First-principles data

formula  symmetry  system  theory  result
InGa2N3  Imm2, orthorhombic  at a pressure of 7.5 GPa  GGA-PBEsol  distance from N to its farthest first-shell neighbor 2.125 Å; volumetric strain -3.978 %
MoRh2  Immm, orthorhombic  -  r²SCAN  near-Fermi-level density of states (DOS, window half-width ≈ 0.2 eV) 1.026 states/eV per atom; mean magnitude of the group velocity on the Fermi surface 4.023 10⁵ m/s